scalar-relativistic r²SCAN run on isolated system of one neutral tellurium atom and one neutral tantalum atom, lowest-energy state found, separate α and β spatial orbitals (remark: spin-contaminated, so the true ground state's may differ) finished: difference between the numbers of majority- and minority-spin electrons at 0.4 Å = 1, difference between the numbers of majority- and minority-spin electrons at 0.45 Å = 1, difference between the numbers of majority- and minority-spin electrons at 1.8 Å = 1, difference between the numbers of majority- and minority-spin electrons at 2 Å = 1, difference between the numbers of majority- and minority-spin electrons at 2.2 Å = 1
scalar-relativistic PBE0 run on isolated system of one neutral yttrium atom and one neutral mercury atom, lowest-energy state found, separate α and β spatial orbitals (remark: unlike r2SCAN's) finished: difference between the numbers of majority- and minority-spin electrons at 0.7 Å = 1, difference between the numbers of majority- and minority-spin electrons at 2.4 Å = 1
scalar-relativistic Hartree-Fock run on isolated system of one neutral beryllium atom and one neutral silver atom, lowest-energy state found, separate α and β spatial orbitals (remark: unlike r2SCAN's) finished: difference between the numbers of majority- and minority-spin electrons at 0.6 Å = 3, difference between the numbers of majority- and minority-spin electrons at 0.7 Å = 3
scalar-relativistic CCSD(T) run on isolated system of one neutral zinc atom and one neutral antimony atom, lowest-energy state found, separate α and β spatial orbitals (remark: unlike r2SCAN's) finished: difference between the numbers of majority- and minority-spin electrons at 2.2 Å = 3